Calculated properties

formula  case  functional  remark  result
amorphous mixed oxide of indium, gallium and zinc in the atomic proportions 3:2:1  O atom (bonded to 3 In and 1 Ga; 3.31 Å from the defect) at an O vacancy (charge +2; the missing O was bonded to 1 Ga and 3 Zn; nearest metals Zn at 2.4 Å, Zn at 2.5 Å, Zn at 2.6 Å, Ga at 2.7 Å and In at 3.1 Å)  HSE06 on r2SCAN geometries  such values missed their lab check; a learned potential made the glass  ¹⁷O quadrupole coupling C_Q (eQV_zz/h) 3.84 MHz
amorphous InGaO_x (In/Ga = 1/5)  O atom (bonded to 3 Ga at 1.86 to 1.94 Å) (the lower in coupling of 2 such), pristine, quenched model 7  DFT (r2SCAN)  such values missed their lab check; a learned potential made the glass  ¹⁷O quadrupole coupling C_Q (eQV_zz/h) 5.15 MHz; electric field gradient asymmetry parameter 0.27
amorphous Ga-Zn oxide (Ga:Zn = 1:5)  O atom (bonded to 4 Zn; 2.92 Å from the defect) (the lower in coupling of 2 such) at an O vacancy holding one H (charge +1; as H on metal; the missing O was bonded to 5 Zn; nearest metals Zn at 1.9 Å, Zn at 2.3 Å, Zn at 2.3 Å, Zn at 2.4 Å and Zn at 2.7 Å)  LAK on r2SCAN geometries  such values missed their lab check; a learned potential made the glass  ¹⁷O quadrupole coupling C_Q (eQV_zz/h) -4.08 MHz
amorphous InZnO_x (In/Zn = 1/2)  O atom (bonded to 4 Zn; 3.02 Å from the defect) at an O vacancy with two H 4.3 Å away (charge 0; as two H on metals; the missing O was bonded to 4 In; the metals nearest to the vacant site are In at 2.2 Å, In at 2.7 Å, In at 2.7 Å, In at 2.9 Å and Zn at 3.0 Å)  DFT (r2SCAN)  such values missed their lab check; a learned potential made the glass; includes a lasting rearrangement of the glass  ¹⁷O quadrupole coupling C_Q (eQV_zz/h) 2.66 MHz; electric field gradient asymmetry parameter 0.47